## Si: silicon with 2 P added and 1 Si removed, structure 5d34e1
PBEsol results
energy from the start: 0.13 eV